DFT results

Compound & Case & Theory & SiF displacement along the outward normal at t = 10.3 fs [angstrom] & SiF displacement along the outward normal at t = 20.8 fs [angstrom] & SiF displacement along the outward normal at t = 34.3 fs [angstrom] & SiF displacement along the outward normal at t = 52.3 fs [angstrom] & SiF displacement along the outward normal at t = 74.8 fs [angstrom] & SiF displacement along the outward normal at t = 107.8 fs [angstrom] \\
\hline
Si(111), with one H on each top Si atom, then modified (H replaced by F: 2.6 per nm²) & recoil ejection of SiF from the surface, kick along the outward normal to the group SiF as a whole, which has 3 Si-Si bonds to the surface and whose Si lies 1.62 Å below the highest atom, 1.15 nm² cell at 0 K, one trajectory after a recoil of 7.678 eV & r2SCAN molecular dynamics & 0.56 & 1.06 & 1.54 & 2.02 & 2.50 & 3.01 \\